SnSbSeSF in No. 12
functional: a learned potential, harmonic, on a structure that the potential relaxed and DFT didn't
MLIP-predicted lowest ω$_{opt}$(Γ) (< 0 if imaginary): 11 1/cm
MLIP highest zone-center phonon frequency without the non-analytical correction: 373 1/cm
lowest vibrational wavenumber among modes that double the unit cell (machine-learned force field, negative when imaginary): -12 1/cm
frequency of the most unstable phonon mode with a machine-learned interatomic potential (negative, or 0 if all modes are stable): -12 1/cm
maximum phonon frequency (machine-learning potential): 397 1/cm

TiBeSi in No. 74
functional: r2SCAN
modulus of rigidity: 146 GPa
elastic modulus (E): 335 GPa

HgMn2S3 in P3m1
functional: r2SCAN
net magnetic moment μ: 0.00 μB per atom

Bi$_{8}$Zr$_{3}$Ti$_{5}$O$_{28}$ in No. 1, (010) slab
functional: r2SCAN
surface energy per unit area: 0.92 J m⁻²

CsMgH$_{3}$ in No. 62
functional: r2SCAN
mean atomic volume: 23.0 Å³/atom

CuPd$_{4}$O$_{5}$ in No. 66, temperature: 300
functional: Boltzmann equation in r²SCAN+U
remark: without scattering by electrons or spins; metallic, and in good metals electrons carry most of the heat; the lattice part leaves out scattering by electrons, so may be too high
average κ$_{lat}$ (r2SCAN+U, 300 K): 54.3 W/mK
lowest directional κ$_{L}$ at 300 K (r2SCAN+U, phonon BTE): 42.99 W/mK
κ$_{lat}$ anisotropy ratio (max/min) at 300 K from BTE calculations using r2SCAN with a Hubbard U correction: 1.41

TaVNiB2 in Imm2
functional: r2SCAN
calculated E$_{g}$: 0.00 eV

LiIn2 in Immm
functional: r2SCAN
mean atomic volume: 22.3 Å³/atom

CuCoO$_{2}$ in No. 166, temperature: 300
functional: Boltzmann equation in PET-MAD, on a structure that the potential relaxed and DFT didn't
directionally averaged lattice contribution to the thermal conductivity at 300 K (MLFF + BTE): 104.67 W/mK
lattice thermal conductivity along the most conductive direction at 300 K from the Boltzmann transport equation with a machine-learned potential: 111.65 W/mK
smallest eigenvalue of κ$_{lat}$ (ML potential, phonon BTE, T = 300 K): 101.19 W/mK
ratio of maximum to minimum directional lattice thermal conductivity at 300 K from the Boltzmann transport equation with a machine learning interatomic potential: 1.10
average lattice thermal conductivity without isotope scattering at 300 K from the Boltzmann transport equation with a machine-learned interatomic potential: 107.71 W/mK
average phonon broadening relative to mode frequency at 300 K from the BTE with a machine-learning force field: 1.13 %

tetragonal scheelite BiVO$_{4}$, (001) slab
functional: r²SCAN+D4
surface energy per unit area: 0.58 J m⁻²

Mg2Ge5N8 in P21/m
functional: r2SCAN
ρ: 4.89 g/cm^3
E$_{hull}$ (compound itself excluded from the hull): 84 meV per atom
cohesive energy (E$_{coh}$): 4.46 eV/atom

Ag$_{3}$BiNiO$_{6}$ in No. 5
functional: r²SCAN+U
net magnetic moment μ: 0.00 μB per atom